Computed values

formula & space group & system & theory & result \\
\hline
YMg2Cu3As4 & P4/nmm & no spin & DFT-r2SCAN & volumetric mass density 6.03 g/cm^3; cohesion energy 3.70 eV per atom; electronic density of states at the Fermi level N(E_F) 0.134 per eV per atom \\
Mn4GeSe2 & I4/mmm & - & DFT-r2SCAN & volumetric mass density 4.92 g/cm^3; E_hull (compound itself excluded from the hull) 46 meV per atom; cohesion energy 3.69 eV per atom \\
CsPbLuF6 & P3m1 & - & DFT-r2SCAN & volumetric mass density 6.66 g/cm^3; cohesion energy 4.84 eV per atom \\
ordered Ba0.75Ca0.25Se & P-3m1 & - & DFT-PBE & volumetric mass density 4.62 g/cm^3; E_hull (compound itself excluded from the hull) 83 meV per atom; cohesion energy 4.24 eV per atom \\